{"compound": "Sc2Sb", "space_group": "P4/nmm", "system": "(101) surface, 3.7 Å film", "method": "DFT-PBEsol", "γ_surf [J/m2]": 1.54}
{"compound": "CsSnSbBr6(11-20) slab", "space_group": "P312", "system": "film thickness 11.2 Å", "method": "vdW-DF-cx", "remark": "doubtful: it includes the strain energy of another functional's geometry", "γ_surf [J/m2]": 0.15}
{"compound": "BaAuSn", "space_group": "P63/mmc", "system": "(11-20) surface, 7.0 Å film", "method": "DFT-HSE06", "remark": "doubtful: it includes the strain energy of another functional's geometry", "γ_surf [J/m2]": 0.67}
{"compound": "PbTe2(001) slab", "space_group": "Pnnm", "system": "film thickness 4.7 Å", "method": "rev-vdW-DF2", "γ_surf [J/m2]": 0.24}